r2SCAN+rVV10 run on monoclinic Ba2IrGe (space group Cm) finished: unscreened plasma frequency = 2.58 eV, root-mean-square Fermi velocity = 3.54 ×10⁵ m/s, product of resistivity and mean free path = 29.7 ×10⁻¹⁶ Ω m², minimum plasma energy ħω_p = 0.74 eV, highest plasma frequency ω_p in any direction = 3.21 eV, electrical resistivity times electron mean free path (ρ·λ) for transport along the best axis = 20.2 ×10⁻¹⁶ Ω m²
r2SCAN+rVV10 run on orthorhombic La4SbP2 (space group Cmcm) finished: unscreened plasma frequency = 1.88 eV, root-mean-square Fermi velocity = 2.59 ×10⁵ m/s, product of resistivity and mean free path = 38.3 ×10⁻¹⁶ Ω m², minimum plasma energy ħω_p = 1.11 eV, highest plasma frequency ω_p in any direction = 2.33 eV, electrical resistivity times electron mean free path (ρ·λ) for transport along the best axis = 25.4 ×10⁻¹⁶ Ω m²
r2SCAN run on tetragonal Y5AlGe2 (space group I4/mcm) finished: unscreened plasma frequency = 1.72 eV, root-mean-square Fermi velocity = 2.56 ×10⁵ m/s, product of resistivity and mean free path = 46.9 ×10⁻¹⁶ Ω m², minimum plasma energy ħω_p = 1.42 eV, highest plasma frequency ω_p in any direction = 1.85 eV, electrical resistivity times electron mean free path (ρ·λ) for transport along the best axis = 42.1 ×10⁻¹⁶ Ω m²
r2SCAN run on monoclinic Ba4Pd2In3 (space group C2/m) finished: unscreened plasma frequency = 2.12 eV, root-mean-square Fermi velocity = 3.15 ×10⁵ m/s, product of resistivity and mean free path = 39.5 ×10⁻¹⁶ Ω m², minimum plasma energy ħω_p = 1.66 eV, highest plasma frequency ω_p in any direction = 2.80 eV, electrical resistivity times electron mean free path (ρ·λ) for transport along the best axis = 27.2 ×10⁻¹⁶ Ω m²
r2SCAN run on tetragonal Ba3Ge2 (space group P4/mbm) finished: unscreened plasma frequency = 2.14 eV, root-mean-square Fermi velocity = 3.02 ×10⁵ m/s, product of resistivity and mean free path = 34.7 ×10⁻¹⁶ Ω m², minimum plasma energy ħω_p = 1.52 eV, highest plasma frequency ω_p in any direction = 2.39 eV, electrical resistivity times electron mean free path (ρ·λ) for transport along the best axis = 29.0 ×10⁻¹⁶ Ω m²
r2SCAN run on rhombohedral Y3Fe2CoNi6 (space group R-3m) finished: unscreened plasma frequency = 2.65 eV, root-mean-square Fermi velocity = 2.59 ×10⁵ m/s, product of resistivity and mean free path = 21.9 ×10⁻¹⁶ Ω m², minimum plasma energy ħω_p = 2.38 eV, highest plasma frequency ω_p in any direction = 3.12 eV, electrical resistivity times electron mean free path (ρ·λ) for transport along the best axis = 15.1 ×10⁻¹⁶ Ω m²
r2SCAN run on NpAs (space group Fm-3m) finished: unscreened plasma frequency = 1.73 eV, root-mean-square Fermi velocity = 4.74 ×10⁵ m/s, product of resistivity and mean free path = 79.3 ×10⁻¹⁶ Ω m², spin polarisation of the current = -7 %
r2SCAN+rVV10 run on YB (space group R-3m) finished: unscreened plasma frequency = 4.06 eV, root-mean-square Fermi velocity = 4.13 ×10⁵ m/s, product of resistivity and mean free path = 12.9 ×10⁻¹⁶ Ω m², minimum plasma energy ħω_p = 3.36 eV, highest plasma frequency ω_p in any direction = 4.37 eV, electrical resistivity times electron mean free path (ρ·λ) for transport along the best axis = 11.2 ×10⁻¹⁶ Ω m²
r2SCAN run on orthorhombic Ba2Zn (space group Cmc2_1) finished: unscreened plasma frequency = 1.78 eV, root-mean-square Fermi velocity = 2.82 ×10⁵ m/s, product of resistivity and mean free path = 47.3 ×10⁻¹⁶ Ω m², minimum plasma energy ħω_p = 0.91 eV, highest plasma frequency ω_p in any direction = 2.78 eV, electrical resistivity times electron mean free path (ρ·λ) for transport along the best axis = 20.8 ×10⁻¹⁶ Ω m²
r2SCAN run on orthorhombic La2Ag3 (space group Cmcm) finished: unscreened plasma frequency = 2.78 eV, root-mean-square Fermi velocity = 3.08 ×10⁵ m/s, product of resistivity and mean free path = 21.8 ×10⁻¹⁶ Ω m², minimum plasma energy ħω_p = 1.78 eV, highest plasma frequency ω_p in any direction = 3.53 eV, electrical resistivity times electron mean free path (ρ·λ) for transport along the best axis = 13.9 ×10⁻¹⁶ Ω m²
r2SCAN run on orthorhombic SrLaGa (space group Cmcm) finished: unscreened plasma frequency = 1.39 eV, root-mean-square Fermi velocity = 2.19 ×10⁵ m/s, product of resistivity and mean free path = 62.1 ×10⁻¹⁶ Ω m², minimum plasma energy ħω_p = 1.31 eV, highest plasma frequency ω_p in any direction = 1.52 eV, electrical resistivity times electron mean free path (ρ·λ) for transport along the best axis = 52.2 ×10⁻¹⁶ Ω m²
r2SCAN run on tetragonal La4FeZn3 (space group P4/mmm) finished: unscreened plasma frequency = 3.39 eV, root-mean-square Fermi velocity = 3.59 ×10⁵ m/s, product of resistivity and mean free path = 17.4 ×10⁻¹⁶ Ω m², minimum plasma energy ħω_p = 2.43 eV, highest plasma frequency ω_p in any direction = 3.78 eV, electrical resistivity times electron mean free path (ρ·λ) for transport along the best axis = 14.1 ×10⁻¹⁶ Ω m²